hexagonal Ga3 Ge2 Y3 Zn1 (P6̄2m) / r2SCAN meta-GGA / number of electrons in occupied 4d states per Y atom: 2.2 / occupied Y 4d band centre relative to EF: -2.72 eV / number of electrons in occupied 3d states per Zn atom: 9.9 / occupied Zn 3d band centre relative to EF: -8.15 eV / number of electrons in occupied 4s states per Ga atom: 1.2 / occupied Ga 4s band centre relative to EF: -6.62 eV
monoclinic Ag1 Ga1 Te3 Zn1 (Cm) / r2SCAN+rVV10 / number of electrons in occupied 4p states per Ga atom: 1.9 / number of electrons in occupied 5s states per Te atom: 1.8 / occupied Te 5s band centre relative to the VBM: -11.70 eV / number of electrons in occupied 5p states per Te atom: 4.6 / occupied Te 5p band centre relative to the VBM: -3.05 eV
cubic O2 Si1 (I4̄3m) / r2SCAN meta-GGA / number of electrons in occupied 3p states per Si atom: 0.9 / occupied Si 3p band centre relative to the VBM: -4.48 eV / number of electrons in occupied 2p states per O atom: 5.2 / occupied O 2p band centre relative to the VBM: -2.63 eV
tetragonal Ni1 Pr1 Sb2 (P4/nmm) / r2SCAN meta-GGA / number of electrons in occupied 5p states per Sb atom: 3.5 / occupied Sb 5p band centre relative to EF: -3.11 eV
tetragonal Ba1 Co1 P2 Ru1 (I4̄m2) / r2SCAN meta-GGA / number of electrons in occupied 5p states per Ba atom: 6.0 / occupied Ba 5p band centre relative to EF: -14.22 eV / number of electrons in occupied 3d states per Co atom: 8.0 / occupied Co 3d band centre relative to EF: -2.13 eV / number of electrons in occupied 4d states per Ru atom: 7.5 / occupied Ru 4d band centre relative to EF: -3.54 eV
tetragonal Sb1 Sn4 Te3 (I4/mmm) / r2SCAN+rVV10 / number of electrons in occupied 5s states per Sn atom: 1.8 / occupied Sn 5s band centre relative to EF: -6.44 eV / number of electrons in occupied 5p states per Sn atom: 2.1 / number of electrons in occupied 5s states per Sb atom: 1.7 / occupied Sb 5s band centre relative to EF: -9.18 eV / number of electrons in occupied 5p states per Sb atom: 3.4
orthorhombic Au1 Pt1 Sr1 (Imma) / r2SCAN meta-GGA / number of electrons in occupied 5d states per Pt atom: 9.3 / occupied Pt 5d band centre relative to EF: -2.95 eV / number of electrons in occupied 5d states per Au atom: 9.7 / occupied Au 5d band centre relative to EF: -4.98 eV
monoclinic Nd2 Rb3 S6 Tb1 (C2/m) / r2SCAN+rVV10 / number of electrons in occupied 4p states per Rb atom: 6.0 / occupied Rb 4p band centre relative to the VBM: -9.99 eV / number of electrons in occupied 5d states per Nd atom: 1.8 / number of electrons in occupied 5d states per Tb atom: 1.8 / number of electrons in occupied 3p states per S atom: 4.9 / occupied S 3p band centre relative to the VBM: -1.27 eV
orthorhombic Al8 Fe2 La1 (Pbam) / r2SCAN meta-GGA / number of electrons in occupied 5d states per La atom: 2.5 / occupied La 5d band centre relative to EF: -2.73 eV / number of electrons in occupied 4f states per La atom: 0.2 / occupied La 4f band centre relative to EF: -1.19 eV / number of electrons in occupied 3d states per Fe atom: 7.1 / occupied Fe 3d band centre relative to EF: -1.99 eV
rhombohedral Ce1 Co1 H6 (R3̄m) / r2SCAN meta-GGA / number of electrons in occupied 1s states per H atom: 1.1 / occupied H 1s band centre relative to the VBM: -4.51 eV
rhombohedral F12 Mg1 Rb2 Zn3 (R3̄m) / r2SCAN meta-GGA / number of electrons in occupied 4p states per Rb atom: 6.0 / occupied Rb 4p band centre relative to EF: -7.84 eV / number of electrons in occupied 3d states per Zn atom: 9.7 / occupied Zn 3d band centre relative to EF: -4.23 eV / number of electrons in occupied 2p states per F atom: 5.7 / occupied F 2p band centre relative to EF: -2.27 eV
hexagonal C1 Ge3 Ti5 (P6₃/mcm) / r2SCAN meta-GGA / number of electrons in occupied 2p states per C atom: 3.3 / occupied C 2p band centre relative to EF: -3.60 eV
triclinic C₁₄H₁₂Br₄Hg₂N₄ (P1̄) / r2SCAN+rVV10 / number of electrons in occupied 5d states per Hg atom: 9.9 / occupied Hg 5d band centre relative to the VBM: -5.86 eV / number of electrons in occupied 2p states per C atom: 2.8 / occupied C 2p band centre relative to the VBM: -4.97 eV / number of electrons in occupied 2p states per N atom: 3.2 / occupied N 2p band centre relative to the VBM: -4.94 eV
triclinic C₁₆H₁₆N₄O (P1̄) / r2SCAN+rVV10 / number of electrons in occupied 2p states per C atom: 2.7 / occupied C 2p band centre relative to the VBM: -5.88 eV / number of electrons in occupied 1s states per H atom: 0.7 / occupied H 1s band centre relative to the VBM: -6.82 eV / number of electrons in occupied 2p states per O atom: 4.7 / occupied O 2p band centre relative to the VBM: -4.08 eV
tetragonal Bi1 Ca2 Ge3 Pt4 (P4̄m2) / r2SCAN meta-GGA / number of electrons in occupied 6s states per Bi atom: 1.8 / occupied Bi 6s band centre relative to EF: -11.49 eV / number of electrons in occupied 6p states per Bi atom: 3.3 / occupied Bi 6p band centre relative to EF: -4.05 eV
orthorhombic Ca2 O4 Ti1 (Fddd) / r2SCAN meta-GGA / number of electrons in occupied 3d states per Ti atom: 2.1 / occupied Ti 3d band centre relative to the VBM: -2.05 eV / number of electrons in occupied 2p states per O atom: 5.1 / occupied O 2p band centre relative to the VBM: -1.38 eV